Simulation summary

[r2SCAN+rVV10] β-Si₃N₄(0001) surface bearing 6.0 OH and 6.0 NH per nm², with adsorbed NH₂, molecular adsorption, coverage 0.67 nm⁻² (remark: not checked against measurements; the surface is metastable, as it has a lower form): binding energy to the surface (negative if bound) = -0.55 eV
[ωB97M-V//ωB97X-D3(BJ)] the gas-phase dissociation Ta(CF3)F4 → Ta(CF3)F3 + F (remark: not checked against measurements): bond dissociation energy at 0 K = 5.94 eV
[r²SCAN] cubic Cu (copper) (Fm-3m, no. 225), substitutional Be on the Cu site at the (111) extrinsic stacking fault: Bader charge on Be at the site closest to the fault plane = 1.26 e, d_min(Be–X) at the site nearest the fault plane, X = any neighboring atom = 2.495 Å, beryllium Bader net charge away from the fault (bulk-like site) = 1.26 e, nearest-neighbor distance of Be far from the fault = 2.492 Å, relaxation volume Ω_rel in the bulk-like region distant from the fault = -2.8 Å³
[ωB97M-V//ωB97X-D3(BJ)] gaseous SnH2(NMe2)2, name: bis(dimethylamido)dihydridotin: ΔE_relax (cation, neutral geometry → cation geometry) = -0.67 eV